First-principles data

Formula, Space group, Case, Method, Result
RaNb2O6, "Fd-3m, cubic", -, r²SCAN, V/N 15.4 A^3/atom
KSr4Al3(BO3)6, "R-3, rhombohedral", -, DD-r2SCANH with spin-orbit coupling, calculated energy gap 6.96 eV
ZnAlAsS, Pmn21, -, r²SCAN, magnetic moment 0.00 Bohr magnetons per atom
TaSiAs, "P4/nmm, tetragonal", -, r2SCAN+rVV10, enthalpy of formation -0.57 eV per atom
Cs3Cu3Sb2O8, "R-3m, rhombohedral", -, HSE06, calculated Eg^dir 2.92 eV; calculated band gap with SOC 2.90 eV
Fe5Ga2Si, "I4/mmm, tetragonal", (100)-oriented surface, r²SCAN, γ_surf 1.73 J/m2
YSc2Ge6SbTe12, P-1, (10-1) surface, r²SCAN, E_vac − E_VBM 5.02 eV
Zr3O3N2, Cm, (110) surface, r²SCAN, γ_surf 1.14 J/m2
Ca5Ge4, "Pnma, orthorhombic", -, r²SCAN, V/N 26.1 A^3/atom
Co4GaGeAs2, Pm, (001) surface, r2SCAN+rVV10, γ_surf 1.94 J/m2
Ni23CuSn4Ge2TeSe3, "P4mm, tetragonal", -, r²SCAN, V/N 13.1 A^3/atom
Li2SbAsO6, "R3, rhombohedral", -, G0W0 with spin-orbit coupling, calculated energy gap 6.19 eV